DFT results

Crystal & Symmetry & Method & Result \\
\hline
Y₂Ru₂Ge₂C & C2/m, no. 12 & r²SCAN & elastic stiffness C44 92.7 GPa; elastic stiffness C55 55.1 GPa; elastic stiffness C66 56.6 GPa; elastic stiffness C15 12.4 GPa; elastic stiffness C25 12.6 GPa; elastic stiffness C35 -14.5 GPa \\
Ta5In & Cmmm & r²SCAN & elastic stiffness C11 243 GPa; elastic stiffness C12 98.9 GPa; elastic stiffness C13 168 GPa; elastic stiffness C22 297 GPa; elastic stiffness C23 163 GPa; elastic stiffness C33 245 GPa \\